1. CoB (cobalt monoboride) (Pnma), (001)-oriented surface, 7.8 Å film: PBE total DOS at the Fermi energy 0.621 states/eV per atom
2. TaS$_{2}$ (tantalum(IV) sulfide) (R$\bar{3}$m): LDA (VWN) total DOS at the Fermi energy 0.499 states/eV per atom, average Fermi velocity 5.911 10⁵ m/s
3. Mg-Pb compound MgPb (R$\bar{3}$m): LDA total DOS at the Fermi energy 0.300 states/eV per atom, average Fermi velocity 12.44 10⁵ m/s
4. PtNiSi2 (Pmc21), (010) surface, 11.7 Å film: r2SCAN total DOS at the Fermi energy 0.546 states/eV per atom